At the WC level, cubic calcium difluoride (-0.5% uniaxial strain along [111]) shows a mean electron effective mass of 0.55 m_e. At the r2SCAN meta-GGA level, RbMgBiCl6 (P312, trigonal) (at 3 GPa) shows an onset of strong absorption (10 per μm) of 4.539 eV, a reflectance at 589 nm of 10.32 %, a refractive index at 589 nm of 1.946, an extinction coefficient at 589 nm of 0.000, a refractive index at 193 nm of 1.344 and an extinction coefficient at 193 nm of 1.256.